1. AlB3N4 (Pmm2), 4 GPa: PBE0@PBE computed Eg^dir 4.563 eV
2. InCoFeMn (F-43m): DFT (PBE) N(E) within ~0.2 eV of EF 1.265 states/eV per atom, mean carrier speed at the Fermi energy 1.763 10⁵ m/s, spin polarisation near the Fermi level -25.24 %, largest local spin magnetic moment μ_spin 2.551 μB